Task: estimate the r²SCAN+D3(BJ) result for ZnPSeS2 in #2 (remark: doubtful).
Answer: hole effective mass (harmonic mean over directions) 0.684 mₑ

Task: estimate the WC result for Ti4Ni4In2BiSb in I-4.
Answer: hole effective mass (harmonic mean over directions) 0.976 mₑ

Q: What does hybrid DFT (HSE06) give for Cu2CoI4 in I-42m?
A: The hole effective mass (harmonic mean over directions) is 0.958 mₑ and the maximum spin magnetic moment on a single atom is 2.633 Bohr magnetons.

Task: estimate the DFT (r2SCAN) result for Ga2BiSbO8 in #65.
Answer: hole effective mass (harmonic mean over directions) 1.399 mₑ

Q: What does r²SCAN-L give for Rb4SSe in #166 (remark: doubtful)?
A: The hole effective mass (harmonic mean over directions) is 3.091 mₑ.

Q: What does vdW-DF2 give for Mg2VI6 (magnesium vanadium iodide) in #162 (remark: doubtful)?
A: The hole effective mass (harmonic mean over directions) is 2.754 mₑ.

Q: What does DFT (r2SCAN) give for Sc2SSe2 in #71?
A: The hole effective mass (harmonic mean over directions) is 0.332 mₑ, the shear modulus (VRH average) is 37.51 GPa, the VRH Young's modulus is 92.09 GPa, the VRH Poisson's ratio is 0.227 and the polycrystalline longitudinal sound velocity is 5.160 km/s.

Q: What does rMGGAC give for GaTaO4 (gallium tantalum oxide) in #65?
A: The hole effective mass (harmonic mean over directions) is 1.736 mₑ.

Q: What does BEEF-vdW give for InAt3 in C2/m (remark: doubtful)?
A: The hole effective mass (harmonic mean over directions) is 1.268 mₑ.

Q: What does DFT (r2SCAN) give for Sr2CN2F2 in #164 (remark: doubtful)?
A: The hole effective mass (harmonic mean over directions) is 6.355 mₑ.

Q: What does LDA+U give for Ca2ZnPAs in Cmc21?
A: The hole effective mass (harmonic mean over directions) is 0.352 mₑ.

Task: estimate the DFT (r2SCAN) result for CdZn4Se4Te in Imm2.
Answer: hole effective mass (harmonic mean over directions) 0.562 mₑ

Task: estimate the r²SCAN+D3(BJ)-ATM result for ZnGa2S2Te2 in #1.
Answer: hole effective mass (harmonic mean over directions) 0.560 mₑ

Q: What does r²SCAN+rVV10 give for vacancy-ordered double perovskite Cs2ZrBr6 (remark: doubtful)?
A: The hole effective mass (harmonic mean over directions) is 1.220 mₑ.

Task: estimate the DFT (PBEsol) result for the Li-Nb-Os-Sn compound LiNbOsSn in #216.
Answer: hole effective mass (harmonic mean over directions) 0.487 mₑ, shear modulus (VRH average) 80.76 GPa, VRH Young's modulus 211.0 GPa, C11 253.7 GPa and C12 145.2 GPa

Q: What does MS0 give for Li4Sr3SnPbN6 in #8 (remark: doubtful: the cell isn't fully relaxed)?
A: The hole effective mass (harmonic mean over directions) is 0.689 mₑ.